DFT results

With r²SCAN, we obtain for rhombohedral CeInNSe2 in R-3m a ΔE_f of -1.27 eV per atom. With r²SCAN, we obtain for the triclinic Tl2MgNiAl10F36(012) surface in P-1 (remark: may be polar) a surface energy of 0.90 J m-2. Calculations on monoclinic CuTiO3 in C2/m with r2SCAN+U, with HSE06's ε∞ yield a highest zone-centre phonon wavenumber with the longitudinal-optical (LO) correction of 865 cm^-1 and a static birefringence Δn(0) of 2.55. With r²SCAN, we obtain for MgCu5Cd4 in P4/m an intermediate-to-maximum principal plasma frequency ratio of 1, a solar absorptance of a flat surface of 21 %, a luminous transmittance in daylight (10 nm film) of 40 %, a LSPR quality factor −ε′/ε″ (λ = 633 nm) of 1.66, a reflectance (633 nm) of 72 % and a polarization contrast in reflectance at 633 nm of 15 points. Calculations on cubic CsTlNi2Mo3O12 in P2_13 with r2SCAN+U (remark: the magnetic order is undecided) yield a largest atom-resolved magnetic moment of 1.72 μ_B, a μ_0M_s of 0.00 T and an energy gain of the FM state over the most stable alternative spin configuration of -1.9 meV per magnetic atom. Calculations on orthorhombic Dy5Ga2Sn9 in Immm with r²SCAN (remark: 4f levels left out) yield a theoretical E_gap of 0.00 eV. Calculations on hexagonal LiVS2 in P6_3/mmc with r²SCAN yield a volumetric mass density of 3.40 g/cm3, an energy relative to competing phases of 33 meV per atom and a crystal binding energy relative to isolated atoms of 4.37 eV per atom. Calculations on rhombohedral Zn3Ti4N7 in R3 with r²SCAN (remark: the magnetic order is undecided) yield a largest atom-resolved magnetic moment of 0.13 μ_B, a μ_0M_s of 0.07 T, a spin polarization ratio at the Fermi energy (absolute value) of 57 % and an energy gain of the FM state over the most stable alternative spin configuration of 3 meV per magnetic atom. With r2SCAN+DMFT at 600 K with a fixed double counting, we obtain for tetragonal MnFe3Ge6 in P-4c2 (double counting: fixed, bands: r2scan, kelvin: 600) a relative resistivity variation (assumed scattering rate 1/τ → 0.1/τ) of 42 % and a paramagnetic DMFT electronic thermal conductivity at 600 K of 1.9 W/mK. Calculations on hexagonal Hf7Ni3 in P6_3mc with r²SCAN yield a volumetric mass density of 12.52 g/cm3, an energy relative to competing phases of 18 meV per atom, a crystal binding energy relative to isolated atoms of 6.13 eV per atom and a total DOS at the Fermi energy of 0.97 per eV per atom. With r²SCAN, we obtain for La2Si2As2P3H in P21 a volumetric mass density of 4.51 g/cm3, an energy relative to competing phases of 11 meV per atom and a crystal binding energy relative to isolated atoms of 4.38 eV per atom. Calculations on monoclinic InSbS4 in P2/m with r2SCAN+rVV10 yield a ΔE_f of -0.40 eV per atom.